Calculated properties

Compound & Space group & Case & Theory & Remark & Result \\
\hline
4H-SiC & P63mc & interstitial C next to interstitial C, in its lowest form at each charge & DD-r2SCAN & not checked against measurements & Ω$_{rel}$ for q = +2 with E$_{F}$ at the valence-band maximum 19.3 Å^3; relaxation volume of the defect with charge +2, electron chemical potential at the CBM 20.3 Å^3; formation energy shift per percent of tensile biaxial (001) strain, q = +2, at E$_{F}$ = E$_{V}$ -779 meV/%; lowest slope of formation energy vs. tensile strain among defect orientations, uniaxial stress along [100], charge +2, Fermi level at the valence band maximum -417 meV/%; strain coefficient of the formation energy (tension positive) for uniaxial loading along [100] with free lateral relaxation, most positive over orientations, charge +2, Fermi level at E$_{V}$ -98 meV/% \\
Al & No. 225 & silver atoms randomly occupying aluminum lattice sites, N$_{defects}$/N$_{sites}$ = 12.0/100 & GGA-PBEsol & - & minimum interatomic distance r$_{min}$ for Ag-Ag pairs 2.86 Å; shortest Ag–Al distance 2.77 Å; minimum interatomic distance r$_{min}$ for Al-Al pairs 2.79 Å \\
atomic B on B-precovered Ir(211) (3.7 B/nm²) & - & A = 1.09 nm² & RPBE//rev-vdW-DF2 & the same calculation in rev-vdW-DF2 missed its lab check on clean surfaces & formation energy referenced to gas-phase BH$_{3}$ and H$_{2}$ -0.87 eV; ΔE$_{ads}$ relative to the clean surface (positive = weaker adsorption) 1.06 eV \\
thermal ALD of Ni on Ni(111) from Ni(tmeda)Cl2, then AlH3(N(CH3)3) & - & doses: 10 Pa for 2 s then 100 Pa for 10 s, with 5 s purges, tmeda: tetramethylethylenediamine & a mean-field microkinetic model on optB88-vdW//rev-vdW-DF2 (worse than guessing on published processes) & this model missed its lab check; the model has no sink for the precursor's carbon, so any that stays limits growth; unlimited, CVD-like growth from an endless supply of gas, off the film's composition, with solid C favoured; the co-reactant alone keeps depositing its own metal & net Ni GPC at 400 °C 37 atoms/nm² \\
amorphous LaAlO3 & - & reaction Al-O + H2O → Al-OH + H-O of one molecule with one Al-O bond, at one 1.78 Å bond picked as typical, with the attacked Al bonded to 4 O, and the leaving O to 2 Al and 1 La at angles of 114° and 122° to the bond, before the molecule comes & r2SCAN+rVV10 & a learned potential made the glass & Bader charge on the attacked Al atom 2.48 e; QTAIM charge of the leaving O atom -1.63 e \\
amorphous InGaZnO4 (cooled at 3 K/ps) & - & O atom (bonded to 2 In and 2 Ga; 3.13 Å from the defect) at an O vacancy holding one H (charge -1; as H on metal; the missing O was bonded to 1 In, 1 Ga and 1 Zn; nearest metals Zn at 1.7 Å, In at 2.0 Å, Ga at 2.6 Å, Ga at 3.4 Å and Ga at 3.6 Å) & LAK on r2SCAN geometries & such values missed their lab check; a learned potential made the glass; metals trap two of the electrons, and in HSE06 such forms are almost never as stable as charge +1 & ¹⁷O quadrupolar coupling constant C_Q 2.88 MHz \\
hydroxylated wurtzite ZnO(10$\bar{1}$0) (OH_t 3.0 nm⁻², OH_br 3.0 nm⁻², H$_{2}$O 3.0 nm⁻²) & - & C atom (in C9H24HfN3; bonded to 3 H and N; 2.5 Å above the adsorbate-free surface's top heavy atom) of the adsorbed product of the step O-H* + Hf(NEtMe)4 → O-Hf(NEtMe)3* + HNEtMe, adsorbed at an areal density of 0.75/nm² & r2SCAN ΔSCF on r2SCAN+rVV10 geometries & its lab check passed, but had no case like this; the product may have lower forms & binding energy E$_{b}$ of the carbon 1s level with respect to the vacuum level of the surface without adsorbates (calibrated to one measured line) 290.18 eV \\
vacancy-mediated diffusion of substitutional W paired with a vacancy on the Ru sublattice along the Σ3 (112)[1$\bar{1}$0] symmetric tilt boundary of CsCl-type RuAl & - & - & r²SCAN & not checked against measurements; the defect's lowest form includes an antisite, and might come apart & segregation energy of the defect from the RuAl lattice interior (negative = trapped at the boundary) -1.36 eV \\
Ta at the Σ3 (112)[1-10] symmetric tilt grain boundary in fcc Rh & - & substituting for Rh, 2.83 solute atoms per nm² & r²SCAN & the solute's site lies off the boundary plane & nearest-neighbor Ta-Rh distance (shortest) 2.66 Å; net atomic charge of the Ta solute from Bader analysis 1.63 e; normal expansion relative to the clean grain boundary 0.05 Å \\
a-InGaO (In:Ga = 3:1) & - & H atom (neighbours Ga at 1.68 Å (which has 4 O), In at 1.88 Å (4 O); nearest O at 2.43 and 2.44 Å) at an O vacancy with one H 3.4 Å away (charge 0; as H on metal; the missing O was bonded to 2 In and 1 Ga; the metals nearest to the vacant site are In at 2.0 Å, In at 2.1 Å, In at 3.4 Å, In at 3.5 Å and In at 3.7 Å) & LAK on r2SCAN geometries & a learned potential made the glass; this form is never the stable one in HSE06 & s contribution to the local spin moment in the PAW sphere 0.003 electrons \\
reaction SiH$_{2}$Cl$_{2}$* → SiHCl$_{2}$* + H* on Si-terminated IrSi(011) (axes b < a < c) precovered with 5.1 F per nm² & - & A = 1.57 nm² & r2SCAN+rVV10//rev-vdW-DF2 & the same calculation in rev-vdW-DF2 missed its lab check on clean surfaces' barriers; it may split as it lands & intrinsic activation energy of the surface step, from the adsorbed reactant 0.06 eV \\
zircon-type HfSiO$_{4}$ & - & complex of a hydrogen interstitial and yttrium at the hafnium position, charge -1, spin 1/2, about C1 symmetry, nucleus: Si with 4 O at 1.62 to 1.65 Å, 1.87 Å from the atom with the most spin & PBEsol on HSE06 geometries & this charge is never the stable one; the isotropic part lacks core polarization & ²⁹Si isotropic hf coupling (A$_{xx}$ + A$_{yy}$ + A$_{zz}$)/3 17.7 MHz; ²⁹Si anisotropic hyperfine parameter b (with A∥ = a + 2b) -2.12 MHz \\